Relaxed structures from a DFT study of Hf on Si's site at the 30° Shockley partial in Si (Fd-3m)

They can include metastable forms and reference structures, such as a clean host or a free molecule. Learned potentials proposed many of the starting structures, and made any amorphous part.

The defect in the perfect supercell (HfSi575), relaxed in r2SCAN:
576
Lattice="20.0042 -18.8602 0 20.0042 18.8602 0 0 0 15.3993" pbc="T T T"
Si 20.006 -16.5 0.001
Si 22.227 -15.718 0.001
Si 15.56 -13.352 0.002
Si 22.223 -13.361 0.003
Si 17.783 -12.569 0.001
Si 24.444 -12.579 0.003
Si 11.113 -10.214 0
Si 17.781 -10.212 0.002
Si 24.442 -10.221 0.006
Si 13.336 -9.428 0
Si 20.004 -9.429 0.003
Si 26.663 -9.438 0.008
Si 13.337 -7.071 -0.001
Si 20.002 -7.072 0.003
Si 26.605 -7.075 0.047
Si 8.891 -6.287 -0.002
Si 15.559 -6.286 0.001
Si 22.223 -6.286 0.008
Si 8.892 -3.93 -0.002
Si 15.561 -3.929 0
Si 22.227 -3.929 0.006
Si 28.885 -3.921 0.02
Si 35.576 -3.928 0.001
Si 11.115 -3.144 -0.001
Si 17.783 -3.144 0.002
Si 24.45 -3.142 0.012
Si 4.446 -0.788 -0.001
Si 11.115 -0.788 -0.001
Si 17.784 -0.786 -0.001
Si 24.451 -0.785 0.006
Si 37.792 -0.779 0
Si 31.099 -0.719 0.047
Si 0.005 0.002 0
Si 6.669 -0.004 -0.001
Si 20.006 0 0.001
Si 26.673 0.002 0.011
Si 33.345 0.014 0.007
Si 6.667 2.352 0
Si 26.673 2.36 0.005
Si 33.343 2.369 0.005
Si 8.89 3.136 0
Si 22.228 3.144 0
Si 28.894 3.15 0.006
Si 35.567 3.153 0.002
Si 8.887 5.491 0
Si 28.894 5.506 0.001
Si 11.112 6.277 -0.001
Si 24.449 6.287 -0.001
Si 31.118 6.29 0.001
Si 11.117 8.631 0.001
Si 17.789 15.722 -0.001
Si 28.8 -6.278 0.091
Si 31.079 -3.055 0.091
Si 32.228 -6.285 1.81
Si 18.893 -15.715 1.926
Si 18.891 -13.358 1.927
Si 25.559 -13.362 1.926
Si 14.448 -12.568 1.927
Si 21.112 -12.575 1.928
Si 14.448 -10.212 1.926
Si 21.11 -10.218 1.929
Si 27.78 -10.22 1.929
Si 10.002 -9.429 1.924
Si 16.67 -9.428 1.927
Si 23.331 -9.433 1.932
Si 30 -9.43 1.919
Si 10.004 -7.072 1.923
Si 16.67 -7.071 1.927
Si 23.307 -7.075 1.947
Si 30.006 -7.07 1.946
Si 12.226 -6.286 1.924
Si 18.893 -6.287 1.929
Si 5.558 -3.93 1.922
Si 12.227 -3.929 1.924
Si 18.895 -3.93 1.927
Si 25.554 -3.928 1.942
Si 32.227 -3.929 1.946
Si 7.781 -3.145 1.923
Si 14.45 -3.144 1.925
Si 21.117 -3.143 1.931
Si 27.778 -3.138 1.947
Si 34.449 -3.137 1.918
Si 1.114 -0.786 1.924
Si 7.781 -0.788 1.924
Si 14.45 -0.787 1.923
Si 21.117 -0.786 1.927
Si 27.781 -0.778 1.941
Si 34.454 -0.78 1.928
Si 3.336 -0.001 1.924
Si 10.004 -0.003 1.924
Si 16.672 -0.001 1.923
Si 23.34 0 1.931
Si 36.676 0.004 1.924
Si 3.335 2.356 1.925
Si 10.004 2.354 1.924
Si 16.672 2.356 1.919
Si 23.34 2.358 1.926
Si 29.999 2.39 1.946
Si 36.675 2.361 1.926
Si 5.557 3.141 1.925
Si 12.226 3.14 1.922
Si 18.893 3.145 1.921
Si 25.562 3.144 1.93
Si 32.23 3.153 1.931
Si 12.225 5.496 1.92
Si 18.891 5.503 1.915
Si 25.562 5.501 1.924
Si 32.23 5.508 1.928
Si 7.777 6.283 1.925
Si 14.436 6.314 1.895
Si 21.115 6.287 1.919
Si 27.784 6.289 1.927
Si 21.113 8.645 1.914
Si 27.784 8.646 1.923
Si 14.417 8.683 1.861
Si 16.65 9.444 1.897
Si 23.337 9.43 1.919
Si 16.624 11.803 1.861
Si 23.339 11.787 1.918
Si 18.863 12.575 1.895
Si 25.562 12.573 1.921
Si 18.897 14.932 1.919
Si 21.119 15.717 1.921
Si 25.517 -6.286 1.965
Si 29.992 0.043 1.964
Si 20.005 -16.502 3.85
Si 22.227 -15.717 3.85
Si 13.336 -7.071 3.85
Si 8.894 -6.286 3.847
Si 8.893 -3.929 3.848
Si 35.561 -3.928 3.84
Si 4.447 -3.144 3.847
Si 11.116 -3.144 3.849
Si 4.448 -0.787 3.848
Si 11.116 -0.787 3.848
Si 17.785 -0.79 3.846
Si 37.787 -0.785 3.848
Si 0.001 0.001 3.848
Si 6.67 -0.001 3.849
Si 13.339 -0.001 3.848
Si 6.67 2.356 3.849
Si 13.338 2.356 3.845
Si 20.006 2.357 3.845
Si 8.892 3.142 3.848
Si 22.229 3.143 3.849
Si 15.557 3.153 3.836
Si 8.891 5.499 3.848
Si 15.55 5.516 3.822
Si 22.228 5.5 3.843
Si 11.113 6.288 3.843
Si 17.776 6.294 3.834
Si 24.45 6.286 3.848
Si 11.112 8.646 3.841
Si 24.45 8.643 3.844
Si 17.769 8.653 3.823
Si 13.332 9.442 3.813
Si 19.995 9.433 3.833
Si 26.672 9.431 3.847
Si 13.318 11.801 3.774
Si 19.987 11.791 3.821
Si 26.677 11.788 3.843
Si 15.546 12.574 3.812
Si 22.217 12.573 3.835
Si 22.229 14.931 3.845
Si 17.78 15.718 3.843
Si 15.558 -13.357 3.852
Si 22.226 -13.36 3.851
Si 17.78 -12.572 3.852
Si 24.449 -12.575 3.851
Si 11.113 -10.213 3.85
Si 17.779 -10.215 3.852
Si 24.447 -10.217 3.854
Si 13.336 -9.428 3.851
Si 20.001 -9.43 3.854
Si 26.67 -9.432 3.854
Si 19.993 -7.073 3.861
Si 26.669 -7.074 3.865
Si 15.559 -6.286 3.851
Si 22.211 -6.286 3.87
Si 28.894 -6.289 3.872
Si 15.561 -3.93 3.85
Si 22.225 -3.929 3.859
Si 28.898 -3.93 3.867
Si 17.785 -3.146 3.851
Si 24.448 -3.141 3.866
Si 31.12 -3.14 3.872
Si 24.449 -0.784 3.86
Si 31.118 -0.781 3.865
Si 20.006 0 3.851
Si 26.671 0.003 3.866
Si 33.341 0.004 3.854
Si 26.672 2.361 3.858
Si 33.34 2.361 3.854
Si 35.563 3.146 3.851
Si 28.89 3.16 3.869
Si 28.892 5.513 3.859
Si 31.117 6.291 3.853
Si 32.234 -6.29 5.734
Si 14.444 8.65 5.741
Si 16.663 11.79 5.741
Si 18.893 -15.716 5.775
Si 18.892 -13.359 5.776
Si 25.561 -13.361 5.775
Si 14.446 -12.572 5.776
Si 21.115 -12.573 5.776
Si 14.446 -10.215 5.776
Si 21.115 -10.216 5.778
Si 27.784 -10.218 5.777
Si 10.001 -9.428 5.775
Si 16.668 -9.429 5.777
Si 23.337 -9.431 5.78
Si 10.003 -7.071 5.773
Si 16.665 -7.072 5.779
Si 23.34 -7.073 5.787
Si 30.011 -7.075 5.794
Si 12.225 -6.286 5.774
Si 18.885 -6.286 5.783
Si 25.567 -6.289 5.793
Si 5.56 -3.929 5.77
Si 12.226 -3.93 5.774
Si 18.894 -3.929 5.779
Si 25.565 -3.931 5.789
Si 32.233 -3.932 5.793
Si 7.782 -3.144 5.772
Si 14.449 -3.144 5.774
Si 21.117 -3.142 5.784
Si 27.789 -3.146 5.793
Si 34.454 -3.143 5.771
Si 1.113 -0.786 5.772
Si 7.782 -0.787 5.772
Si 14.45 -0.788 5.772
Si 21.116 -0.785 5.779
Si 27.788 -0.788 5.788
Si 34.454 -0.785 5.776
Si 3.336 0 5.773
Si 10.005 -0.001 5.772
Si 16.673 -0.003 5.766
Si 23.339 0.001 5.784
Si 30.011 -0.003 5.793
Si 36.676 0.001 5.774
Si 3.335 2.357 5.774
Si 10.004 2.356 5.772
Si 16.673 2.353 5.756
Si 23.338 2.358 5.777
Si 30.008 2.357 5.786
Si 36.675 2.359 5.775
Si 5.558 3.142 5.774
Si 12.226 3.142 5.769
Si 18.893 3.145 5.767
Si 25.561 3.143 5.782
Si 32.229 3.146 5.779
Si 12.225 5.5 5.766
Si 18.892 5.503 5.758
Si 25.56 5.501 5.776
Si 32.228 5.503 5.777
Si 7.78 6.285 5.774
Si 14.447 6.29 5.754
Si 21.115 6.288 5.764
Si 27.78 6.295 5.781
Si 21.113 8.645 5.758
Si 27.782 8.65 5.775
Si 10.003 9.428 5.771
Si 16.668 9.432 5.755
Si 23.337 9.43 5.765
Si 23.343 11.788 5.755
Si 18.89 12.574 5.754
Si 25.565 12.574 5.764
Si 18.893 14.932 5.766
Si 21.117 15.717 5.769
Si 20.006 -16.502 7.699
Si 22.228 -15.717 7.699
Si 15.558 -13.358 7.7
Si 22.227 -13.359 7.7
Si 17.781 -12.572 7.7
Si 24.45 -12.575 7.7
Si 11.112 -10.213 7.7
Si 17.78 -10.215 7.701
Si 24.45 -10.217 7.703
Si 13.335 -9.428 7.7
Si 20.002 -9.43 7.702
Si 26.674 -9.433 7.704
Si 13.334 -7.071 7.7
Si 20.003 -7.073 7.704
Si 26.683 -7.076 7.719
Si 8.89 -6.287 7.697
Si 15.555 -6.286 7.702
Si 22.226 -6.287 7.708
Si 28.912 -6.29 7.732
Si 8.892 -3.93 7.697
Si 15.559 -3.929 7.7
Si 22.233 -3.93 7.709
Si 28.904 -3.934 7.72
Si 35.569 -3.929 7.693
Si 31.127 -3.157 7.732
Si 4.449 -3.143 7.695
Si 11.115 -3.145 7.698
Si 17.782 -3.142 7.701
Si 24.459 -3.145 7.715
Si 4.449 -0.786 7.696
Si 11.115 -0.789 7.697
Si 17.782 -0.784 7.696
Si 24.453 -0.787 7.708
Si 31.125 -0.794 7.718
Si 37.789 -0.784 7.697
Si 0.003 0.001 7.697
Si 6.671 -0.001 7.697
Si 13.338 -0.004 7.696
Si 20.004 0.002 7.7
Si 26.678 -0.006 7.715
Si 33.344 0.001 7.703
Si 6.67 2.356 7.698
Si 13.338 2.353 7.692
Si 20.003 2.36 7.695
Si 26.675 2.354 7.707
Si 33.341 2.359 7.703
Si 8.893 3.14 7.697
Si 15.565 3.127 7.681
Si 22.226 3.145 7.699
Si 28.895 3.146 7.707
Si 35.564 3.145 7.7
Si 8.892 5.498 7.697
Si 15.569 5.478 7.665
Si 22.225 5.503 7.693
Si 28.894 5.504 7.702
Si 11.115 6.281 7.694
Si 17.784 6.284 7.684
Si 24.447 6.288 7.698
Si 31.116 6.29 7.701
Si 11.116 8.639 7.693
Si 17.784 8.643 7.679
Si 24.447 8.646 7.693
Si 13.341 9.419 7.677
Si 20.008 9.429 7.684
Si 26.669 9.434 7.698
Si 13.348 11.78 7.66
Si 20.029 11.787 7.665
Si 26.671 11.79 7.694
Si 15.571 12.574 7.677
Si 22.244 12.574 7.68
Si 22.232 14.931 7.691
Si 17.787 15.718 7.694
Si 18.894 -15.715 9.624
Si 18.892 -13.358 9.624
Si 25.561 -13.362 9.624
Si 14.447 -12.569 9.624
Si 21.114 -12.574 9.624
Si 14.447 -10.213 9.624
Si 21.113 -10.217 9.626
Si 27.784 -10.222 9.627
Si 10 -9.428 9.624
Si 16.669 -9.428 9.625
Si 23.335 -9.432 9.627
Si 10.001 -7.072 9.623
Si 16.669 -7.071 9.626
Si 23.336 -7.075 9.632
Si 12.223 -6.286 9.624
Si 18.891 -6.285 9.627
Si 25.56 -6.292 9.638
Si 32.277 -6.32 9.621
Si 5.558 -3.93 9.621
Si 12.225 -3.929 9.624
Si 18.894 -3.928 9.626
Si 25.573 -3.933 9.643
Si 7.78 -3.145 9.622
Si 14.448 -3.144 9.624
Si 21.117 -3.142 9.629
Si 34.465 -3.141 9.624
Si 1.118 -0.783 9.621
Si 7.78 -0.789 9.622
Si 14.449 -0.787 9.622
Si 21.116 -0.785 9.626
Si 27.793 -0.794 9.642
Si 34.458 -0.782 9.627
Si 3.339 0.001 9.622
Si 10.003 -0.005 9.622
Si 16.671 -0.001 9.622
Si 23.339 0.001 9.63
Si 30.011 0.004 9.637
Si 36.68 0.003 9.624
Si 3.337 2.358 9.623
Si 10.003 2.35 9.621
Si 16.671 2.355 9.616
Si 23.338 2.359 9.625
Si 30.008 2.363 9.632
Si 36.676 2.36 9.624
Si 5.559 3.141 9.623
Si 12.226 3.134 9.619
Si 18.893 3.143 9.62
Si 25.561 3.144 9.628
Si 32.23 3.149 9.626
Si 12.228 5.489 9.615
Si 18.892 5.501 9.614
Si 25.56 5.502 9.623
Si 32.229 5.506 9.625
Si 14.463 6.241 9.589
Si 7.781 6.281 9.624
Si 21.115 6.287 9.618
Si 27.782 6.29 9.625
Si 14.47 8.583 9.571
Si 21.115 8.645 9.614
Si 27.782 8.647 9.622
Si 10.005 9.417 9.624
Si 16.678 9.424 9.606
Si 23.338 9.43 9.618
Si 16.736 11.787 9.571
Si 23.34 11.788 9.615
Si 18.941 12.575 9.589
Si 25.562 12.574 9.62
Si 18.905 14.933 9.615
Si 21.124 15.72 9.618
Si 30.032 -7.087 9.665
Si 32.251 -3.947 9.664
Si 27.805 -3.157 9.653
Si 13.567 11.625 11.406
Si 20.008 -16.499 11.548
Si 22.229 -15.717 11.548
Si 15.559 -13.353 11.549
Si 22.225 -13.359 11.549
Si 17.783 -12.57 11.549
Si 24.447 -12.578 11.549
Si 11.113 -10.214 11.549
Si 17.781 -10.213 11.55
Si 13.335 -9.428 11.549
Si 13.335 -7.071 11.549
Si 8.89 -6.287 11.548
Si 8.892 -3.93 11.548
Si 15.56 -3.929 11.549
Si 35.58 -3.921 11.541
Si 4.447 -3.145 11.546
Si 11.114 -3.145 11.549
Si 4.446 -0.788 11.547
Si 11.115 -0.788 11.548
Si 17.783 -0.786 11.548
Si 37.796 -0.777 11.548
Si 0.009 0.004 11.546
Si 6.669 -0.005 11.547
Si 13.338 -0.002 11.548
Si 6.666 2.351 11.548
Si 13.338 2.354 11.546
Si 20.004 2.358 11.546
Si 8.89 3.133 11.546
Si 15.561 3.138 11.543
Si 22.227 3.144 11.549
Si 35.567 3.151 11.549
Si 8.887 5.488 11.548
Si 15.561 5.494 11.537
Si 22.226 5.502 11.544
Si 11.113 6.27 11.544
Si 17.782 6.285 11.539
Si 24.449 6.287 11.548
Si 11.112 8.626 11.541
Si 17.783 8.643 11.536
Si 24.449 8.645 11.544
Si 13.367 9.317 11.496
Si 20.006 9.43 11.539
Si 26.671 9.432 11.547
Si 20.011 11.787 11.536
Si 26.672 11.789 11.546
Si 15.676 12.582 11.496
Si 22.232 12.572 11.542
Si 22.229 14.93 11.545
Si 17.797 15.723 11.543
Si 24.444 -10.219 11.551
Si 20.004 -9.428 11.551
Si 26.669 -9.444 11.554
Si 20.002 -7.071 11.552
Si 26.663 -7.084 11.565
Si 15.558 -6.286 11.55
Si 22.224 -6.286 11.555
Si 28.895 -6.319 11.604
Si 22.228 -3.929 11.554
Si 28.92 -3.945 11.593
Si 17.783 -3.143 11.551
Si 24.452 -3.143 11.559
Si 31.148 -3.13 11.604
Si 24.451 -0.785 11.555
Si 31.126 -0.771 11.565
Si 20.005 0.001 11.55
Si 26.674 0 11.559
Si 33.353 0.01 11.554
Si 26.673 2.359 11.553
Si 33.342 2.367 11.551
Si 28.894 3.149 11.554
Si 28.894 5.506 11.55
Si 31.117 6.29 11.55
Hf 31.863 -6.027 12.84
Si 18.908 -15.698 13.474
Si 25.538 -13.388 13.475
Si 18.9 -13.345 13.475
Si 14.448 -12.57 13.475
Si 21.121 -12.566 13.475
Si 27.738 -10.282 13.478
Si 14.447 -10.213 13.474
Si 21.117 -10.211 13.476
Si 10.002 -9.429 13.474
Si 16.67 -9.428 13.475
Si 23.338 -9.429 13.478
Si 10.002 -7.072 13.473
Si 16.669 -7.071 13.475
Si 23.334 -7.072 13.479
Si 12.225 -6.286 13.474
Si 18.891 -6.286 13.477
Si 25.555 -6.286 13.491
Si 5.558 -3.93 13.472
Si 12.226 -3.929 13.474
Si 18.894 -3.929 13.476
Si 25.56 -3.929 13.486
Si 7.781 -3.145 13.473
Si 14.449 -3.144 13.474
Si 21.117 -3.143 13.479
Si 27.783 -3.14 13.494
Si 34.545 -3.055 13.479
Si 1.111 -0.79 13.473
Si 7.781 -0.788 13.473
Si 14.449 -0.787 13.473
Si 21.117 -0.785 13.476
Si 27.785 -0.782 13.485
Si 34.498 -0.719 13.478
Si 3.332 -0.008 13.473
Si 10.003 -0.003 13.473
Si 16.672 -0.002 13.473
Si 23.339 0.001 13.479
Si 30.005 0.01 13.491
Si 36.711 0.045 13.475
Si 3.326 2.346 13.474
Si 10.003 2.353 13.473
Si 16.672 2.355 13.47
Si 23.339 2.358 13.475
Si 30.007 2.366 13.478
Si 36.693 2.391 13.475
Si 5.546 3.122 13.474
Si 12.226 3.139 13.471
Si 18.893 3.144 13.471
Si 25.561 3.144 13.478
Si 32.23 3.149 13.477
Si 12.226 5.495 13.472
Si 18.892 5.501 13.466
Si 25.561 5.502 13.473
Si 32.229 5.506 13.475
Si 7.751 6.237 13.475
Si 14.45 6.278 13.465
Si 21.115 6.287 13.469
Si 27.782 6.29 13.475
Si 14.447 8.633 13.468
Si 21.115 8.645 13.466
Si 27.783 8.647 13.473
Si 9.951 9.313 13.479
Si 16.667 9.431 13.456
Si 23.338 9.43 13.469
Si 16.68 11.791 13.468
Si 23.34 11.787 13.468
Si 18.9 12.572 13.465
Si 25.562 12.573 13.471
Si 18.896 14.93 13.472
Si 21.117 15.714 13.47
Si 29.783 -7.241 13.624
Si 32.313 -3.662 13.624
Si 13.174 11.902 15.115
Si 13.302 9.52 15.333
Si 15.462 12.575 15.333
Si 4.447 -3.145 15.397
Si 13.338 -0.002 15.398
Si 13.338 2.355 15.396
Si 20.005 2.358 15.396
Si 15.56 3.141 15.394
Si 15.558 5.497 15.389
Si 22.227 5.501 15.395
Si 17.779 6.289 15.389
Si 17.776 8.648 15.384
Si 24.449 8.644 15.395
Si 20.001 9.431 15.389
Si 26.672 9.431 15.398
Si 20.007 11.789 15.389
Si 26.673 11.788 15.396
Si 22.229 12.573 15.393
Si 22.229 14.93 15.396
